Simulation summary

| crystal | system | functional | remark | result |
|---|---|---|---|---|
| 2×1-reconstructed Si(001) with rebonded SB steps, otherwise H-terminated | reaction GeH4(g) → GeH3* + H* (dissociative adsorption) at two neighbouring rebonded atoms at a step's foot (bare Si and bare Si), 4.73 nm² surface cell | transition-state theory on r2SCAN+rVV10 | this method missed its lab check on barriers | log10 of the number of barrier crossings per second per free site from the gas at 1 Torr, 400 °C 3.1; log10 of the number of barrier crossings per second per free site from the gas at 1 Torr, 600 °C 3.1; log10 of the number of barrier crossings per second per free site from the gas at 1 Torr, 800 °C 3.1; log10 of the number of barrier crossings per second per free site from the gas at 1 Torr, 1000 °C 3.2 |
| low-cristobalite SiO2(101) with 4.9 single silanol groups per square nanometre | reaction O-HfCl3* + NH3 → O-HfCl2(NH2)* + HCl (co-reactant's ligand exchange; following O-H* + HfCl4 → O-HfCl3* + HCl; the grafted Hf is bonded to one O and one OH of the surface), 1.63 nm² surface cell | transition-state theory on ωB97M-V//r2SCAN+rVV10 | r2SCAN+rVV10 missed its lab check on barriers; the products lie above the transition state; the saddle may be that of another motion | log10 of the number of barrier crossings per second per free site from the gas at 1 Torr, 300 °C -1.9; log10 of the number of barrier crossings per second per free site from the gas at 1 Torr, 400 °C -1.0; log10 k (s⁻¹) for barrier crossing from the adsorbed state, 100 °C -9.4; log10 k (s⁻¹) for barrier crossing from the adsorbed state, 200 °C -4.3; log10 k (s⁻¹) for barrier crossing from the adsorbed state, 300 °C -1.0; log10 k (s⁻¹) for barrier crossing from the adsorbed state, 400 °C 1.3 |